Calculated properties

| Formula | Case | Functional | Mean length of the Cu–Al bonds joining the added atoms to the substrate [angstrom] |
|---|---|---|---|
| face-centered cubic Cu(100) with one adsorbed Al atom in each surface cell | 102 Å² surface supercell | DFT (r2SCAN) | 2.42 |